Computed values

| Compound | System | Functional | Remark | Quadrupole coupling C_Q of ¹⁷O [MHz] |
|---|---|---|---|---|
| InGaZnO$_{4}$ (amorphous) | O atom (bonded to 2 In and 2 Zn; 3.48 Å from the defect) at interstitial H (charge +1; as a hydroxyl; nearest metals Zn at 2.3 Å, In at 2.5 Å, In at 2.6 Å, Ga at 2.8 Å and Zn at 3.0 Å) | HSE06 on r2SCAN geometries | such values missed their lab check; a learned potential made the glass | -3.67 |
| amorphous phase of In-Ga-Zn-O with 3:1:2 cation stoichiometry | O atom (bonded to 3 In; to 4 In without the defect; 1.53 Å from the defect) at interstitial H (charge +1; as a hydroxyl; nearest metals Zn at 2.3 Å, Zn at 2.3 Å, Zn at 2.5 Å, In at 2.6 Å and In at 2.7 Å) | HSE06 on r2SCAN geometries | such values missed their lab check; a learned potential made the glass; the sign means little, as η is near 1 | 2.98 |